We ran DFT-HSE06 on the (110) surface of TiRhCoZn (space group F-43m) (10.4 Å film) and found that its theoretical energy gap is 0.0 eV.
We ran DFT-r2SCAN on the (11-20) surface of InGa4AsSb4 (space group R3m) (8.6 Å film) and found that its theoretical energy gap is 0.9 eV.
We ran PBEsol+SOC on the TiNi8 (100) surface (space group No. 139) (thickness t = 3.7 Å) and found that its theoretical energy gap is 0.0 eV.
We ran DFT-HSE06 on Ca6Zn5Ga (space group No. 65) and found that its theoretical energy gap is 0.0 eV.